| compound | functional | net magnetic moment μ [μB per atom] |
|---|---|---|
| R-Nb$_2$O$_5$ | DFT-HSE06 | 0.00 |